Simulation summary

* Ag3Al4 (I4mm, tetragonal): r²SCAN plasma frequency 7.34 eV, Fermi-surface rms average of vF 10.4 ×10⁵ m/s, ρ0λ product 10.1 ×10⁻¹⁶ Ω m², minimum plasma frequency 5.85 eV, largest intraband plasma frequency 7.99 eV, resistivity–mean free path product along the best axis 8.73 ×10⁻¹⁶ Ω m²